First-principles data

At the r2SCAN+rVV10 level, tBuCOOH adsorbed on α-cristobalite SiO2(101) with 4.9 single silanols per nm² (associative (non-dissociative) adsorption at 0.61 nm⁻²) (remark: this method missed its lab check) shows an adsorption energy E_ads (negative = exothermic) of -1.06 eV.